{"compound": "monoclinic PtCoS4", "space_group": "C2/m", "method": "r2SCAN+rVV10", "mean interband ε2 from 800 to 2500 nm": 16}
{"compound": "triclinic C2H6NI2", "space_group": "P-1", "method": "r2SCAN+rVV10", "elastic constant (C45) [GPa]": -2.5, "elastic constant (C46) [GPa]": -4.4, "elastic constant (C56) [GPa]": 5.2}
{"compound": "triclinic K2LiTa6O24P3", "space_group": "P1", "method": "DFT-r2SCAN", "energy above hull [meV/atom]": 0.0, "cohesive energy [eV/atom]": 6.47, "density [g/cm³]": 5.18, "formation energy with spin-orbit coupling [eV/atom]": -2.876}
{"compound": "monoclinic C12H16N6O6", "space_group": "P21/c", "method": "r2SCAN+rVV10", "computed least direct gap [eV]": 2.32}
{"compound": "monoclinic OsSrNa2Cl8", "space_group": "P2/m", "method": "r2SCAN+rVV10 shifted to the HSE06 gap", "refractive index at 589 nm (along b)": 1.86, "refractive index at 589 nm (at 38° from a)": 1.86, "refractive index at 589 nm (at 38° from c)": 2.01}
{"compound": "KTlCuCl3", "space_group": "Cmcm", "method": "r2SCAN+rVV10", "volume [Å³/atom]": 25.2}
{"compound": "tetragonal Ru2NbZr", "space_group": "P4/mmm", "method": "DFT-r2SCAN", "energy of formation [eV/atom]": -0.46}
{"compound": "tetragonal Zn5YCa4", "space_group": "P4/mmm", "method": "DFT-r2SCAN", "states at the Fermi level per eV per atom of its element (Ca 3d)": 0.59, "states at the Fermi level per eV per atom of its element (Y 4d)": 1.12, "states at the Fermi level per eV per atom of its element (Zn 3d)": 0.007}
{"compound": "triclinic CrCoF6", "space_group": "P-1", "method": "r2SCAN+U", "site moments (Co) [μB]": 3.14, "site moments (Cr) [μB]": -2.32}
{"compound": "rhombohedral Au4AgMg2Y", "space_group": "R-3m", "method": "DFT-r2SCAN", "mean Bader basin volume (Y) [Å³]": 15.1, "mean Bader basin volume (Mg) [Å³]": 6.1, "mean Bader basin volume (Ag) [Å³]": 17.3, "mean Bader basin volume (Au) [Å³]": 27.7}
{"compound": "monoclinic Zn8AuNi2", "space_group": "C2/m", "method": "DFT-r2SCAN", "electrons per atom (filled shells, Ni 3d)": 9.1, "band centre from the Fermi level (filled shells, Ni 3d) [eV]": -1.85, "electrons per atom (filled shells, Au 5d)": 9.8, "band centre from the Fermi level (filled shells, Au 5d) [eV]": -5.55, "electrons per atom (filled shells, Zn 3d)": 10, "band centre from the Fermi level (filled shells, Zn 3d) [eV]": -7.85}
{"compound": "monoclinic C7H2Ag2O6", "space_group": "C2/c", "method": "r2SCAN+rVV10", "computed least direct gap slope with log volume [eV]": 2.47, "hydrostatic bulk modulus [GPa]": 31.7}